{"formula": "non-crystalline In–Ga–Zn oxide with [In]:[Ga]:[Zn] = 1:4:1", "case": "Ga atom (bonded to 4 O; 3.83 Å from the defect) at interstitial H (charge -1; as a hydroxyl; nearest metals Ga at 2.3 Å, Ga at 2.5 Å, Ga at 2.5 Å, Ga at 2.9 Å and In at 3.3 Å)", "xc": "LAK on r2SCAN geometries", "remark": "such values missed their lab check; a learned potential made the glass; metals trap two of the electrons, and in HSE06 such forms are almost never as stable as charge +1; includes a lasting rearrangement of the glass", "⁷¹Ga quadrupolar coupling constant C_Q [MHz]": 6.6}
{"formula": "amorphous In-Ga-Zn oxide (In:Ga:Zn = 3:1:1)", "case": "Ga atom (bonded to 5 O; 3.99 Å from the defect) at interstitial H (charge +1; as a hydroxyl; nearest metals In at 2.4 Å, Zn at 2.5 Å, Zn at 2.6 Å, In at 2.6 Å and In at 2.6 Å)", "xc": "r²SCAN", "remark": "such values missed their lab check; a learned potential made the glass", "⁷¹Ga quadrupolar coupling constant C_Q [MHz]": 10.2, "η (EFG)": 0.32}
{"formula": "non-crystalline In–Ga–Zn oxide with [In]:[Ga]:[Zn] = 3:1:2", "case": "Ga atom (bonded to 5 O; 3.46 Å from the defect) at interstitial H (charge -1; as a hydroxyl; nearest metals Zn at 2.6 Å, In at 2.8 Å, Ga at 2.8 Å, In at 2.8 Å and Zn at 2.9 Å)", "xc": "LAK on r2SCAN geometries", "remark": "such values missed their lab check; a learned potential made the glass; it may ionize in a larger cell; metals trap two of the electrons, and in HSE06 such forms are almost never as stable as charge +1", "⁷¹Ga quadrupolar coupling constant C_Q [MHz]": -7.0}
{"formula": "amorphous-phase Ga2O3", "case": "Ga atom (bonded to 4 O at 1.81 to 1.89 Å), defect-free, quenched sample 7", "xc": "r²SCAN", "remark": "such values missed their lab check; a learned potential made the glass", "⁷¹Ga quadrupolar coupling constant C_Q [MHz]": 20.3, "η (EFG)": 0.80}
{"formula": "non-crystalline In–Ga–Zn oxide with [In]:[Ga]:[Zn] = 2:1:1", "case": "Ga atom (bonded to 4 O; 3.74 Å from the defect) at an O vacancy holding one H (charge -1; as H on metal; the missing O was bonded to 1 Ga and 2 Zn; nearest metals Zn at 1.6 Å, Ga at 1.6 Å, Zn at 2.6 Å, Zn at 2.7 Å and Zn at 3.4 Å)", "xc": "r²SCAN", "remark": "such values missed their lab check; a learned potential made the glass; it may ionize in a larger cell; metals trap two of the electrons, and in HSE06 such forms are almost never as stable as charge +1", "⁷¹Ga quadrupolar coupling constant C_Q [MHz]": -9.0, "η (EFG)": 0.46}
{"formula": "amorphous In-Ga oxide (In:Ga = 2:1)", "case": "Ga atom (bonded to 5 O; to 4 O without the defect; 3.33 Å from the defect) at an O vacancy (charge +2; the missing O was bonded to 3 In; nearest metals In at 1.8 Å, In at 2.1 Å, In at 2.5 Å, In at 3.3 Å and Ga at 3.3 Å)", "xc": "HSE06 on r2SCAN geometries", "remark": "such values missed their lab check; a learned potential made the glass; includes a lasting rearrangement of the glass", "⁷¹Ga quadrupolar coupling constant C_Q [MHz]": -15.8}
{"formula": "amorphous In-Ga oxide (In:Ga = 1:5)", "case": "Ga atom (bonded to 4 O; 2.41 Å from the defect) at an O vacancy holding one H (charge -1; as H on metal; the missing O was bonded to 3 Ga; nearest metals Ga at 1.4 Å, Ga at 1.9 Å, Ga at 2.0 Å, Ga at 3.2 Å and Ga at 3.5 Å)", "xc": "r²SCAN", "remark": "such values missed their lab check; a learned potential made the glass; metals trap two of the electrons, and in HSE06 such forms are almost never as stable as charge +1; the sign means little, as η is near 1", "⁷¹Ga quadrupolar coupling constant C_Q [MHz]": -12.9, "η (EFG)": 0.90}
{"formula": "amorphous oxide of In and Ga in the atomic ratio 1:1", "case": "Ga atom (bonded to 5 O at 1.83 to 2.13 Å), defect-free, quenched sample 6", "xc": "HSE06 on r2SCAN geometries", "remark": "such values missed their lab check; a learned potential made the glass", "⁷¹Ga quadrupolar coupling constant C_Q [MHz]": -13.7}
{"formula": "amorphous oxide of Ga and Zn in the atomic ratio 1:1", "case": "Ga atom (bonded to 4 O at 1.82 to 1.88 Å) (the 3rd highest in coupling of 3 such), defect-free, quenched sample 4", "xc": "r²SCAN", "remark": "such values missed their lab check; a learned potential made the glass; the sign means little, as η is near 1", "⁷¹Ga quadrupolar coupling constant C_Q [MHz]": 9.5, "η (EFG)": 0.95}
{"formula": "amorphous oxide of In and Ga in the atomic ratio 1:2", "case": "Ga atom (bonded to 4 O; to 5 O without the defect; 2.11 Å from the defect) at an O vacancy (charge +2; the missing O was bonded to 3 Ga; nearest metals Ga at 1.8 Å, Ga at 2.1 Å, Ga at 2.8 Å, In at 3.1 Å and Ga at 3.5 Å)", "xc": "r²SCAN", "remark": "such values missed their lab check; a learned potential made the glass", "⁷¹Ga quadrupolar coupling constant C_Q [MHz]": -21.7, "η (EFG)": 0.61}
{"formula": "non-crystalline In–Ga–Zn oxide with [In]:[Ga]:[Zn] = 1:3:2", "case": "Ga atom (bonded to 5 O; 3.63 Å from the defect) at interstitial H (charge -1; as a hydroxyl; nearest metals Ga at 2.3 Å, Zn at 2.5 Å, Zn at 3.0 Å, In at 3.2 Å and Zn at 3.4 Å)", "xc": "HSE06 on r2SCAN geometries", "remark": "such values missed their lab check; a learned potential made the glass; metals trap two of the electrons, and in HSE06 such forms are almost never as stable as charge +1", "⁷¹Ga quadrupolar coupling constant C_Q [MHz]": -20.9}
{"formula": "amorphous In-Ga-Zn oxide (In:Ga:Zn = 3:2:1)", "case": "Ga atom (with a share of the trapped electrons; neighbours O at 1.88, 1.90 and 1.91 Å; nearest metal In at 2.68 Å; 1.76 Å from the defect) at an O vacancy (charge 0; the missing O was bonded to 1 In, 2 Ga and 1 Zn; nearest metals Ga at 1.8 Å, In at 1.8 Å, Zn at 2.5 Å, Ga at 2.5 Å and Ga at 3.5 Å)", "xc": "LAK on r2SCAN geometries", "remark": "such values missed their lab check; a learned potential made the glass", "⁷¹Ga quadrupolar coupling constant C_Q [MHz]": -15.7, "η (EFG)": 0.39}
{"formula": "amorphous In-Ga-Zn oxide (In:Ga:Zn = 2:3:1)", "case": "Ga atom (bonded to 5 O; 3.83 Å from the defect) at an O vacancy holding one H (charge +1; as H on metal; the missing O was bonded to 2 In and 2 Ga; nearest metals In at 2.1 Å, Ga at 2.2 Å, Ga at 2.4 Å, In at 2.5 Å and Zn at 2.9 Å)", "xc": "HSE06 on r2SCAN geometries", "remark": "such values missed their lab check; a learned potential made the glass", "⁷¹Ga quadrupolar coupling constant C_Q [MHz]": 20.7}
{"formula": "amorphous InGaZnO4 of low density (5.24 g/cm³)", "case": "Ga atom (bonded to 5 O; to 4 O without the defect; 3.21 Å from the defect) at an O vacancy (charge +2; the missing O was bonded to 1 In and 2 Ga; nearest metals Ga at 2.0 Å, In at 2.6 Å, Zn at 2.8 Å, Ga at 2.8 Å and Ga at 3.2 Å)", "xc": "HSE06 on r2SCAN geometries", "remark": "such values missed their lab check; a learned potential made the glass; includes a lasting rearrangement of the glass", "⁷¹Ga quadrupolar coupling constant C_Q [MHz]": -14.3}
{"formula": "amorphous oxide of Ga and Zn in the atomic ratio 2:1", "case": "Ga atom (bonded to 4 O and 1 H; to 5 O without the defect; 1.95 Å from the defect) at an O vacancy holding one H (charge +1; as H on metal; the missing O was bonded to 3 Ga; nearest metals Ga at 1.7 Å, Ga at 2.1 Å, Ga at 3.0 Å, Ga at 3.0 Å and Zn at 3.1 Å)", "xc": "r²SCAN", "remark": "such values missed their lab check; a learned potential made the glass", "⁷¹Ga quadrupolar coupling constant C_Q [MHz]": 30.4, "η (EFG)": 0.70}
{"formula": "non-crystalline In–Ga–Zn oxide with [In]:[Ga]:[Zn] = 1:2:1", "case": "Ga atom (bonded to 5 O at 1.86 to 2.04 Å), defect-free, quenched sample 8", "xc": "r²SCAN", "remark": "such values missed their lab check; a learned potential made the glass", "⁷¹Ga quadrupolar coupling constant C_Q [MHz]": 9.2, "η (EFG)": 0.69}